Computed values

formula, functional, remark, result
a single Ru adatom on Cu(100) with Zn in a quarter of its top layer, transition-state theory on PBEsol with r2SCAN+rVV10's prefactor, "not checked against measurements; the added element's arrangement is assumed; the prefactor is assumed, and may be tenfold off", per-path rate constant for adatom exchange with a surface atom at 25 °C 310 s⁻¹; per-path rate constant for adatom exchange with a surface atom at 100 °C 33000 s⁻¹; per-path rate constant for adatom exchange with a surface atom at 250 °C 6.8e+06 s⁻¹; per-path rate constant for adatom exchange with a surface atom at 400 °C 1.3e+08 s⁻¹
a single Mo adatom on one layer of pseudomorphic Ru on Mo(110), transition-state theory on r2SCAN+rVV10, "not checked against measurements; the added element's arrangement is assumed; the prefactor is assumed, and may be tenfold off", per-path rate constant for adatom exchange with a surface atom at 25 °C 280 s⁻¹; per-path rate constant for adatom exchange with a surface atom at 100 °C 42000 s⁻¹; per-path rate constant for adatom exchange with a surface atom at 250 °C 1.4e+07 s⁻¹; per-path rate constant for adatom exchange with a surface atom at 400 °C 3.7e+08 s⁻¹
single W adatom on the W_0.75Ga_0.25 surface alloy on W(110) (alloyed in the top layer only), transition-state theory on PBEsol with r2SCAN+rVV10's prefactor, "not checked against measurements; the added element's arrangement is assumed; the prefactor is assumed, and may be tenfold off", per-path rate constant for adatom exchange with a surface atom at 25 °C 4.6e-16 s⁻¹; per-path rate constant for adatom exchange with a surface atom at 100 °C 1.6e-10 s⁻¹; per-path rate constant for adatom exchange with a surface atom at 250 °C 0.00033 s⁻¹; per-path rate constant for adatom exchange with a surface atom at 400 °C 1.0 s⁻¹
single Al atom adsorbed on Al(100), transition-state theory on RPBE with r2SCAN+rVV10's prefactor, "the same calculation in r2SCAN+rVV10 missed its lab check on barriers; the prefactor is assumed, and may be tenfold off", per-path rate constant for adatom exchange with a surface atom at 25 °C 1.1e+11 s⁻¹; per-path rate constant for adatom exchange with a surface atom at 100 °C 2.6e+11 s⁻¹
Mo monomer on Ta(110) with a quarter of the first-layer atoms replaced by Mg, transition-state theory on r2SCAN+rVV10, "not checked against measurements; the search for paths was incomplete; the adatom is metastable, as it's lower once it enters or rearranges the surface; a saddle lies slightly off the traced path; the added element's arrangement is assumed; the prefactor is assumed, and may be tenfold off", per-path rate constant for adatom exchange with a surface atom at 25 °C 0.25 s⁻¹; per-path rate constant for adatom exchange with a surface atom at 100 °C 130 s⁻¹; per-path rate constant for adatom exchange with a surface atom at 250 °C 170000 s⁻¹; per-path rate constant for adatom exchange with a surface atom at 400 °C 8.7e+06 s⁻¹
Ir monomer on Co(10-10), transition-state theory on r2SCAN+rVV10 with RPBE's prefactor, "this method missed its lab check on barriers; the prefactor is assumed, and may be tenfold off", per-path rate constant for adatom exchange with a surface atom at 25 °C 0.029 s⁻¹; per-path rate constant for adatom exchange with a surface atom at 100 °C 18 s⁻¹; per-path rate constant for adatom exchange with a surface atom at 250 °C 27000 s⁻¹; per-path rate constant for adatom exchange with a surface atom at 400 °C 1.6e+06 s⁻¹
W monomer on Ru(0001) with a quarter of the first-layer atoms replaced by Sn, transition-state theory on RPBE with PBEsol's prefactor, "not checked against measurements; the added element's arrangement is assumed; the prefactor is assumed, and may be tenfold off", per-path rate constant for adatom exchange with a surface atom at 25 °C 4.4e-19 s⁻¹; per-path rate constant for adatom exchange with a surface atom at 100 °C 6.9e-13 s⁻¹; per-path rate constant for adatom exchange with a surface atom at 250 °C 7.9e-06 s⁻¹; per-path rate constant for adatom exchange with a surface atom at 400 °C 0.064 s⁻¹
single Ir adatom on the Ir_0.75Sn_0.25 surface alloy on Ir(111) (alloyed in the top layer only), transition-state theory on RPBE with r2SCAN+rVV10's prefactor, "not checked against measurements; the added element's arrangement is assumed; the prefactor is assumed, and may be tenfold off", per-path rate constant for adatom exchange with a surface atom at 25 °C 210 s⁻¹; per-path rate constant for adatom exchange with a surface atom at 100 °C 19000 s⁻¹; per-path rate constant for adatom exchange with a surface atom at 250 °C 3.1e+06 s⁻¹; per-path rate constant for adatom exchange with a surface atom at 400 °C 5.2e+07 s⁻¹